DFT results

## Zr₃Hf₂N₅ (space group No. 12), under +1.5% shear between [001] and [010]
DFT (PBEsol) results
mean nearest-neighbour (NN) spacing: 2.234 angstrom
distance from nitrogen to the closest atom in its first coordination shell: 2.214 angstrom
longest N–neighbour distance in the first coordination sphere: 2.313 angstrom

## NiFeB₂ (space group No. 26), +1.6% strain along the [010] axis, no transverse cell relaxation
DFT (PBEsol) results
mean nearest-neighbour (NN) spacing: 1.965 angstrom
distance from boron to the closest atom in its first coordination shell: 1.840 angstrom
longest B–neighbour distance in the first coordination sphere: 2.165 angstrom

## delta-TiH₂, -2.25% biaxial strain parallel to (110), zero out-of-plane strain
DFT (PBE) results
mean nearest-neighbour (NN) spacing: 1.880 angstrom
distance from titanium to the closest atom in its first coordination shell: 1.880 angstrom
longest Ti–neighbour distance in the first coordination sphere: 1.893 angstrom

## Al₅CuNbTi (space group No. 123), +2% biaxial strain parallel to (001), zero out-of-plane strain
DFT (r2SCAN) results
mean nearest-neighbour (NN) spacing: 2.739 angstrom
distance from niobium to the closest atom in its first coordination shell: 2.739 angstrom
longest Nb–neighbour distance in the first coordination sphere: 2.937 angstrom